r2SCAN+rVV10 predicts that C₃H₅KN₂O₅ (space group Pnnm, No. 58) has a distance to the next valence band of 0.00 eV.

r2SCAN meta-GGA gives Y₆BiP₃Se₂ (space group C2/m, No. 12) a resistivity times mean free path along worst axis of 30.5 ×10⁻¹⁶ Ω m².

r2SCAN+U gives LiAg₂CuCl₆ (space group P1, No. 1) an energy of formation of -0.89 eV per atom.

r2SCAN meta-GGA gives Mg₅Zn₂In (space group I4/mcm, No. 140) a states at the Fermi level per eV per atom of its element (Zn 3d) of 0.005, a states at the Fermi level per eV per atom of its element (In 5s) of 0.073 and a states at the Fermi level per eV per atom of its element (In 5p) of 0.49.